Simulation summary

| formula | space group | case | functional | semilocal ionization energy [eV] | depth of the conduction band minimum below the vacuum level in semilocal DFT [eV] |
|---|---|---|---|---|---|
| U2B2O8(SeO3) | P-1 | (100)-oriented surface | r²SCAN+rVV10 | 7.33 | 5.53 |
| (001)-oriented Cs2Ag2TeS surface | Pmma | - | r²SCAN+rVV10 | 1.61 | 0.23 |